First-principles data

DFT-PBEsol gives RbIn2TiCl6 (space group R3) a unit-cell edge length a of 7.499 Å, a lattice parameter c of 18.74 Å, a ρ of 3.143 g/cm^3, an average nearest-neighbor distance of 2.613 Å, a minimum first-shell coordination distance d_min of In of 3.049 Å and a d_max from In to its first coordination shell of 3.187 Å. r2SCAN+rVV10 gives MoTe2 (space group C2/m) a unit-cell edge length a of 14.67 Å, a lattice constant b of 3.480 Å, a lattice parameter c of 6.322 Å, a ρ of 7.411 g/cm^3, an average nearest-neighbor distance of 2.734 Å and a lattice angle β of the conventional cell of 102.8 deg. Measurements on MoTe2 (hexagonal, P63/mmc) find a density of 7.7 g/cm³ (298 K). DFT (r2SCAN) gives Rb2LaBiTe4 (space group P2/m) (at 1 GPa) a unit-cell edge length a of 8.025 Å, a lattice constant b of 4.628 Å, a lattice parameter c of 8.824 Å, a ρ of 5.472 g/cm^3, an average nearest-neighbor distance of 3.291 Å and an average of the 3 shortest interatomic distances from the Te site of 3.198 Å. DFT (r2SCAN) predicts that ScAl6GaN8 (space group P3m1, trigonal) has a unit-cell edge length a of 3.157 Å, a lattice parameter c of 20.39 Å, a ρ of 3.666 g/cm^3, an average nearest-neighbor distance of 1.906 Å, a minimum first-shell coordination distance d_min of Sc of 2.000 Å and a d_max from Sc to its first coordination shell of 2.158 Å.